Calculated properties

With r2SCAN meta-GGA, we obtain for N on Si's site next to Zn on Si's site in diamond cubic Si in Fd-3m (charge -1, C3v symmetry, local vibrational mode: the only one, 2-fold degenerate) a fraction of the mode's kinetic energy localized on the defect's N atom of 0.78, a fraction of the mode's kinetic energy on a Si atom 1.86 Å from the defect's N atom (largest fraction among 3 such atoms) of 0.07, a 2nd largest fractional contribution to the mode kinetic energy among the 3 Si neighbours 1.86 Å away from the N of the defect of 0.07 and a 3rd highest kinetic energy distribution (KED) fraction among the 3 silicon atoms 1.86 Å from the defect's nitrogen of 0.07.

With r2SCAN meta-GGA, we obtain for a C interstitial next to a Ga dopant on a Si site in 4H-SiC (4H polytype, charge -1, Cs symmetry, local vibrational mode: the highest of 2, mainly a stretch of C-C) a fraction of the mode's kinetic energy localized on the defect's C atom of 0.49, a fractional contribution to the mode kinetic energy from one C neighbor 1.34 Å from the defect's C of 0.49 and an angle between the c axis and the displacement of the defect C atom of 82 °.

With r2SCAN meta-GGA, we obtain for a Si dopant on a Hf site next to an Al dopant on a Hf site in m-HfO2 (charge -1, C1 symmetry, local vibrational mode: the 2nd highest of 3) a fraction of the mode's kinetic energy localized on the defect's Si atom of 0.33, a kinetic energy distribution (KED) fraction for the more strongly contributing of 2 O atoms located 1.66 Å from the defect Si of 0.18, a fractional contribution to the kinetic energy of the mode from one oxygen atom located 1.67 Å from the defect silicon of 0.16, a fractional contribution to the kinetic energy of the mode from one oxygen atom located 1.65 Å from the defect silicon of 0.14 and a mode kinetic energy fraction on O at 1.66 Å from the defect Si atom (lower value of 2 such neighbors) of 0.10.